DFT results

compound	theory	remark	result
Fm-3m Cu(100) on R-3 La4Ti3O12(10-14)	r2SCAN+rVV10	this method failed a lab check: work of separation	work of separation 0.861 J/m²
cubic ScAuSn(100) grown on hexagonal CdS(10-10)	r2SCAN+rVV10	-	work of separation 0.967 J/m²; shortest distance across 2.51 Å; interface dipole -0.822 eV
C15 HfMo2(110) grown on WC-type MoP(10-11)	r2SCAN+rVV10	-	work of separation 4.66 J/m²; shortest distance across 2.31 Å; contact potential -0.547 eV
cubic Tl2PtCl6(111) grown on trigonal ZrSe2(0001)	r2SCAN+rVV10	-	work of separation 0.294 J/m²; shortest distance across 3.31 Å; interface dipole 0.0605 eV
monoclinic V2Se9(110) grown on orthorhombic AlInN2(100) [wurtzite (11-20)]	r2SCAN+rVV10	-	work of separation 1.07 J/m²; shortest distance across 1.71 Å; interface dipole 0.850 eV
orthorhombic Si2N2O(110) grown on rhombohedral Ba2PCl(0001), lattice match 2	r2SCAN+rVV10	-	work of separation 0.712 J/m²; shortest distance across 2.14 Å; interface dipole 0.756 eV
cubic LaMg(110) grown on orthorhombic ScGe(010)	r2SCAN+rVV10	-	work of separation 1.64 J/m²; shortest distance across 2.71 Å; contact potential 0.516 eV
Pnma HfSi(110) on P42/m PdS(101)	r2SCAN+rVV10	this method failed a lab check: work of separation	work of separation 2.40 J/m²
cubic CuBr(110) grown on cubic GaAs(110)	r2SCAN+rVV10	-	work of separation 0.911 J/m²; shortest distance across 2.29 Å; interface dipole 0.134 eV
tetragonal MgSiAs2(101) grown on hexagonal InGaO3(11-20)	r2SCAN+rVV10	-	work of separation 1.55 J/m²; shortest distance across 1.93 Å; interface dipole -0.0185 eV
cubic CaSe(100) grown on tetragonal Ba2SnO4(001)	r2SCAN+rVV10	-	work of separation 1.02 J/m²; shortest distance across 2.54 Å; interface dipole 2.49 eV
P63/mmc Hf(10-11) on P21/c As2Se3(010)	r2SCAN+rVV10	this method failed a lab check: work of separation	work of separation 3.22 J/m²